First-principles data

* aqueous [Ir(NH3)3(H2O)3]³⁺, octahedral, singlet: ωB97M-V/SMD//B3LYP-D4 with no outer waters intrinsic atomic orbital charge on Ir 1.24 e, mean intrinsic atomic orbital charge per ammonia ligand 0.37 e, mean intrinsic atomic orbital charge per water ligand 0.22 e, intrinsic atomic orbital charge on the most positive H 0.450 e